DFT results

[PBE+D3(BJ)] TaMoS₄ [No. 164]: cell volume per atom = 18.1 Å³ per atom
[MACE-MPA-0 (machine-learned potential)] TaN [P63/mmc]: K_0 = 340 GPa [measured: TaN (phase not stated): bulk modulus 288 GPa]